Computed values

r²SCAN, from the optical spectrum run on Y3Ge4 (space group Cmcm, no. 63) finished: ħω_p (Drude) = 3.05 eV
r²SCAN, from the optical spectrum run on SrYCu10 (space group Pmmm) finished: ħω_p (Drude) = 5.32 eV
r²SCAN, from the optical spectrum run on CrB-type VB, wavelength: 633, thickness: 10 finished: ħω_p (Drude) = 4.12 eV
r²SCAN, from the optical spectrum run on Ti3Ge (space group I-4, no. 82) finished: ħω_p (Drude) = 1.49 eV
r²SCAN, from the optical spectrum run on D023-ZrGa3 (space group I4/mmm, no. 139), wavelength: 1550, thickness: 10 finished: ħω_p (Drude) = 5.06 eV
r²SCAN, from the optical spectrum run on Sc4Bi3Se (space group R-3m) finished: ħω_p (Drude) = 2.63 eV
r²SCAN, from the optical spectrum run on CrB-type ScSi (space group Cmcm), wavelength: 190, thickness: 10 finished: ħω_p (Drude) = 4.00 eV
r²SCAN+rVV10, from the optical spectrum run on La3Co2TlSn6 (space group Cmmm, no. 65) finished: ħω_p (Drude) = 2.95 eV
r²SCAN+rVV10, from the optical spectrum run on Nd3InC (space group Pm-3m, no. 221) finished: ħω_p (Drude) = 1.67 eV
r²SCAN+rVV10, from the optical spectrum run on Pd6Se (space group Pnma, no. 62) finished: ħω_p (Drude) = 2.58 eV
r²SCAN, from the optical spectrum run on 1T-PdSe2 finished: ħω_p (Drude) = 4.80 eV
r²SCAN, from the optical spectrum run on Pd2InTe (space group P2_1/c, no. 14) finished: ħω_p (Drude) = 3.09 eV
r²SCAN+rVV10, from the optical spectrum run on Sc5GeTe4 (space group I4/m, no. 87) finished: ħω_p (Drude) = 3.43 eV
r²SCAN+rVV10, from the optical spectrum run on Nd4AsTe3 (space group Cmmm, no. 65) finished: ħω_p (Drude) = 3.43 eV
r²SCAN+rVV10, from the optical spectrum run on Nb8Ru (space group Fmmm, no. 69) finished: ħω_p (Drude) = 5.96 eV
r²SCAN, from the optical spectrum run on YPt2Sn (space group P63/mmc) finished: ħω_p (Drude) = 4.79 eV
r²SCAN, from the optical spectrum run on CsCl-type ZrZn, wavelength: 633, thickness: 10 finished: ħω_p (Drude) = 2.04 eV
r²SCAN, from the optical spectrum run on IrAl3 (space group P63/mmc), wavelength: 633, thickness: 10 finished: ħω_p (Drude) = 3.41 eV
r²SCAN, from the optical spectrum run on Y4ZrN5 (space group I4/m, no. 87) finished: ħω_p (Drude) = 4.03 eV
r²SCAN, from the optical spectrum run on δ-WN (space group P-6m2) finished: ħω_p (Drude) = 8.49 eV
r²SCAN+D4, from the optical spectrum run on Ta8Al (space group R-3, no. 148) finished: ħω_p (Drude) = 3.90 eV
r²SCAN, from the optical spectrum run on Sc3ZrO (space group P4/mmm, no. 123) finished: ħω_p (Drude) = 2.37 eV
r²SCAN, from the optical spectrum run on Sc3Fe7B2 (space group R-3m, no. 166) finished: ħω_p (Drude) = 2.80 eV
r²SCAN+rVV10, from the optical spectrum run on Mg6AgIn3 (space group P2_1/m, no. 11) finished: ħω_p (Drude) = 6.26 eV
r²SCAN+rVV10, from the optical spectrum run on Sc2CoIn (space group P4/mmm, no. 123) finished: ħω_p (Drude) = 4.06 eV
PBEsol, from the optical spectrum run on KBaGa (space group P-3m1, no. 164), wavelength: 633, thickness: 10 finished: ħω_p (Drude) = 2.62 eV
r²SCAN+rVV10, from the optical spectrum run on Sc4TeS2 (space group Cmcm) finished: ħω_p (Drude) = 2.38 eV
r²SCAN, from the optical spectrum run on YCoSn (space group Pnma, no. 62) finished: ħω_p (Drude) = 1.62 eV
r²SCAN, from the optical spectrum run on CaMgAl (space group Cmcm, no. 63) finished: ħω_p (Drude) = 4.44 eV
r²SCAN+rVV10, from the optical spectrum run on PbHgS (space group Cmme) finished: ħω_p (Drude) = 3.29 eV
r²SCAN, from the optical spectrum run on Fe13Pb2 (space group P-1, no. 2) finished: ħω_p (Drude) = 4.30 eV
r²SCAN, from the optical spectrum run on Bi2O2(BO3) (space group Cmc2_1, no. 36) finished: ħω_p (Drude) = 2.19 eV